- 4H-silicon carbide, Mn$_{\mathrm{Si}}$ defect, 4H polytype, charge +1, spin 1, on the hexagonal site of Si, about C3v symmetry, nucleus: C with 4 Si at 1.87 to 1.90 Å, 3.61 Å from the atom with the most spin, mean of 3 alike: DFT-HSE06 (remark: may be spin-contaminated) ¹³C Fermi contact term a 0.62 MHz, anisotropic ¹³C HFC A$_{aniso}$ (A∥ = A$_{iso}$ + 2A_aniso) 0.56 MHz, local spin population from Voronoi analysis 0.000 electrons